Task: estimate the DFT (PBE) result for HfNi5 (space group F-43m) (-3% uniaxial strain along [110]).
Answer: density of states within about 0.2 eV of the Fermi level 1.120 states/eV per atom, energy relative to the unstrained cell 9.092 meV/atom and uniaxial stress, positive in tension -7.782 GPa

Q: What does DFT-LDA give for Sn2GeC (space group P-4m2)?
A: The density of states within about 0.2 eV of the Fermi level is 0.130 states/eV per atom.

Task: estimate the DFT (PBE) result for Ga2BC2 (space group I4/mmm).
Answer: density of states within about 0.2 eV of the Fermi level 0.151 states/eV per atom

Q: What does DFT (PBE) give for PdNiSi2 (space group Pmn21) (-2.4% strain applied along the [010] axis) (remark: doubtful: the k-mesh, or the interpolation on it, may be too coarse)?
A: The density of states within about 0.2 eV of the Fermi level is 0.247 states/eV per atom.

Task: estimate the optB88-vdW result for MoTaTe4 (space group P-6m2).
Answer: density of states within about 0.2 eV of the Fermi level 0.490 states/eV per atom

Q: What does DFT-LDA give for Ba2PSbS6 (space group Fm-3m)?
A: The density of states within about 0.2 eV of the Fermi level is 0.455 states/eV per atom.

Task: estimate the r2SCAN meta-GGA result for NbWS4 (space group P-6m2).
Answer: density of states within about 0.2 eV of the Fermi level 0.407 states/eV per atom

Q: What does RPBE give for ScNi5 (space group P6/mmm) (-2.4% strain applied along the [0001] axis)?
A: The density of states within about 0.2 eV of the Fermi level is 0.970 states/eV per atom, the spin polarisation near the Fermi level is -36.76 %, the largest spin moment on one atom is 0.408 μB, the energy relative to the unstrained cell is 6.677 meV/atom and the uniaxial stress, positive in tension is -6.389 GPa.

Task: estimate the DFT (PBE) result for CaNi2P2 (space group I4/mmm).
Answer: density of states within about 0.2 eV of the Fermi level 0.428 states/eV per atom

Q: What does DFT (PBEsol) give for an isolated sheet of VMoO5 (-2% in-plane uniaxial strain perpendicular to the shortest lattice vector)?
A: The density of states within about 0.2 eV of the Fermi level is 0.223 states/eV per atom, the spin polarisation near the Fermi level is 27.71 %, the largest spin moment on one atom is 0.346 μB and the uniaxial stress, positive in tension is -0.608 N/m.

Q: What does DFT-LDA give for Hf2Zr2C3N (space group R3m) (+1% strain applied along the [0001] axis)?
A: The density of states within about 0.2 eV of the Fermi level is 0.165 states/eV per atom, the energy relative to the unstrained cell is 1.704 meV/atom and the uniaxial stress, positive in tension is 4.440 GPa.

Q: What does DFT (PBEsol) give for Mn2SSe (space group P3m1) (remark: not the ground state; doubtful)?
A: The density of states within about 0.2 eV of the Fermi level is 0.435 states/eV per atom and the spin polarisation near the Fermi level is -40.40 %.

Task: estimate the DFT (PBE) result for NbMn2Al (space group Fm-3m) (cell parameters taken from NbRu2Al).
Answer: density of states within about 0.2 eV of the Fermi level 0.885 states/eV per atom, mean Fermi velocity 1.998 10⁵ m/s, spin polarisation near the Fermi level -91.84 %, largest spin moment on one atom 1.294 μB, Drude plasma energy (mean over directions) 2.693 eV and resistivity times mean free path, ρλ (mean over directions) 15.19 10⁻¹⁶ Ω m²

Q: What does DFT (PBE) give for Ca2Hg3Ge (space group R-3m) (+1% strain applied along the [11-20] axis)?
A: The density of states within about 0.2 eV of the Fermi level is 0.478 states/eV per atom, the energy relative to the unstrained cell is 0.332 meV/atom and the uniaxial stress, positive in tension is 0.346 GPa.

Task: estimate the DFT (PBE) result for Zr6GaSn (space group P-6m2) ((0001)-plane biaxial strain: -2%) (remark: doubtful: the average over energy may be far from the value at the Fermi level itself, and can even change the other way).
Answer: density of states within about 0.2 eV of the Fermi level 0.629 states/eV per atom

Task: estimate the TPSS result for LiGeSi (space group R3m).
Answer: density of states within about 0.2 eV of the Fermi level 0.285 states/eV per atom and mean Fermi velocity 7.634 10⁵ m/s